First-principles data

* InCa8N4 (I4/m): DFT-r2SCAN ħω_p 2.08 eV, Fermi velocity vF (rms) 4.24 ×10⁵ m/s, product of resistivity and mean free path 61.5 ×10⁻¹⁶ Ω m², minimum plasma frequency 0.42 eV, largest intraband plasma frequency 3.54 eV, resistivity × MFP along the best axis 21.6 ×10⁻¹⁶ Ω m²
* TaCuGaAl (Pmmm): DFT-r2SCAN volume 15 Å³ per atom
* Rh3Sr3As2 (Pnma): DFT-r2SCAN DOS at EF 0.36 per eV per atom
* Rh2NiLa2Si3 (Amm2): DFT-r2SCAN (remark: metallic, and in good metals electrons carry most of the heat) B/G 1.98, longitudinal speed of sound 5.50 km s⁻¹, transverse speed of sound 3.02 km s⁻¹, Debye velocity 3.37 km s⁻¹, Debye temperature TD 379 K, amorphous limit of the lattice thermal conductivity 0.92 W/(m·K)
* AlRbO2 (Fd-3m): DFT-r2SCAN G 46.8 GPa, modulus of elasticity 122 GPa, Poisson's ratio ν 0.30, density 3.71 g/cm³, bulk modulus (K) 101 GPa, Ranganathan–Ostoja-Starzewski anisotropy index 2.7
* Pd9Fe2Sb (P4/mmm): DFT-r2SCAN closest Fe–Pd contact distance 2.71 Å, shortest Pd–Pd distance 2.72 Å, closest Pd–Sb contact distance 2.77 Å
* CoGd7I12 (P1): r2SCAN+rVV10 heat of formation -1.4 eV atom⁻¹
* V2Ca2BaO8 (R-3): DFT-r2SCAN volume 14 Å³ per atom
* GaNi5S (P4/mmm): DFT-r2SCAN average Bader volume of Ni 10.9 Å3, average Bader volume of Ga 11.2 Å3, average Bader volume of S 13.3 Å3
* Nb12WAl3 (Pmmm): DFT-r2SCAN bulk resistivity times mean free path along the axis where the product is largest 18.5 ×10⁻¹⁶ Ω m²
* NpNi2Na2Te4 (C2/m): r2SCAN+rVV10 magnetic polarization J 0.072 T, spin polarization at the Fermi level 74 %
* Zn2GeSiN4 (P21): DFT-r2SCAN G 114 GPa, modulus of elasticity 288 GPa, Poisson's ratio ν 0.26, density 5.53 g/cm³, bulk modulus (K) 199 GPa, Ranganathan–Ostoja-Starzewski anisotropy index 0.14